DFT results

According to GGA-PBEsol, Pb substituting for Bi in Cs3Bi2Cl9 (P321) (1 in 4) has a net spin moment of the cell of 0.998 μB and a largest spin moment on one atom of 0.172 μB.

According to optPBE-vdW, a Cu-for-Zn substitution (site 1 of 4) in trigonal Zn4HgMg3Te8 (P3m1) (1/12 substitution) (remark: doubtful) has a net spin moment of the cell of 0.393 μB and a largest spin moment on one atom of 0.073 μB.

According to GGA-PBEsol, a Hf-for-In substitution (site 1 of 2) in trigonal Al3GaIn2P6 (P3m1) (1/6 substitution) (remark: doubtful) has a net spin moment of the cell of 0.448 μB and a largest spin moment on one atom of 0.144 μB.

According to r²SCAN, an Ir-for-Sn substitution in orthorhombic Ca2SnO4 (calcium orthostannate) (Pbam) (1/4 substitution) has a net spin moment of the cell of 1 μB and a largest spin moment on one atom of 0.569 μB.